Compound & System & Functional & Remark & Binding energy E$_b$ of the nitrogen 1s level with respect to the vacuum level of the surface without adsorbates (calibrated to one measured line) [eV] & N 1s core-level shift with respect to the substrate line [eV] & Initial-state component of the N 1s binding energy shift with respect to the substrate line [eV] & Screening component of the substrate-referenced nitrogen 1s binding-energy shift [eV] \\
\hline
clean β-Si$_3$N$_4$(10$\bar{1}$0) slab & N atom (bonded to 2 H and C, and to Si of the surface) of intact adsorbed aniline, coverage 0.76 per nm² & r²SCAN ΔSCF on r²SCAN+rVV10 geometries & its lab check passed, but had no case like this; at best metastable, as a reacted form is lower; a bond of the surface opens & 408.61 & 5.10 & 4.13 & 0.97 \\